{"formula": "La3Si/Al2O3 stack", "xc": "r2SCAN with HSE06 band edges", "remark": "a learned potential made the glass; doubtful", "Schottky barrier height for holes [eV]": 4.929}
{"formula": "junction between Ge and Hg0.375Zn0.625S0.9375Te0.0625, (110) orientation, at the in-plane lattice constant of AlAs", "xc": "HSE06 + spin-orbit coupling", "remark": "this method failed a lab check: barrier for electrons", "electron barrier from Ge into Hg0.375Zn0.625S0.9375Te0.0625 [eV]": -0.408}
{"formula": "ZnAs (100) grown on Si2CN4 (100)", "xc": "r2SCAN+rVV10", "W_sep [J/m2]": 0.53, "shortest nearest-neighbour distance across the interface [Å]": 1.92, "interface dipole [eV]": -0.05}
{"formula": "RuO2 (100) on top of YScO3 (100)", "xc": "r2SCAN+rVV10 with HSE06 band edges", "remark": "this method failed a lab check: a barrier's change between two metals on one substrate", "Schottky barrier height for electrons [eV]": 3.79, "Schottky barrier height for holes [eV]": 2.51}
{"formula": "ZnO (000-1) covered by ScSe", "xc": "DFT (r2SCAN)", "energy per unit interface area [J/m2]": -3.84}
{"formula": "junction between AlGaN (43.75% Al) and GaN, (10−10) orientation, at the in-plane lattice constant of GaN", "xc": "HSE06 + spin-orbit coupling", "electron barrier from Al0.4375Ga0.5625N into GaN [eV]": -0.427, "computed energy gap of Al0.4375Ga0.5625N [eV]": 3.911, "computed energy gap of GaN [eV]": 3.222}
{"formula": "GaSb (100) covered by Pt2Ge", "xc": "DFT (r2SCAN)", "energy per unit interface area [J/m2]": -0.10}
{"formula": "amorphous Ta0.9Si0.1O2.45 on InGaAs2", "xc": "dielectric-dependent PBE0", "remark": "a learned potential made the glass; this method failed its lab check", "computed insulator band gap [eV]": 5.788}